Computed values

compound  symmetry  case  method  computed bandgap [eV]
CsGaS2-mC16  C2/c  +0.5% uniaxial strain along [010]  PBE  3.00
Fe2CsSiAs  I4mm, #107  spins alternating (100) planes  SCAN  0.00
CuNaH2Se2  C2, #5  -  HSE03  2.92
SnO  -  sheet, -2% biaxial strain in its plane  PBEsol+SOC  2.98